DFT results

| formula | space group | method | states at the Fermi level per eV per atom of its element (Hf 5d) | states at the Fermi level per eV per atom of its element (Co 3d) | states at the Fermi level per eV per atom of its element (Zn 3d) | states at the Fermi level per eV per atom of its element (B 2p) |
|---|---|---|---|---|---|---|
| ZnCo$_{5}$Hf$_{2}$B$_{2}$ | P4/mbm | r²SCAN | 0.13 | 0.29 | 0.015 | 0.086 |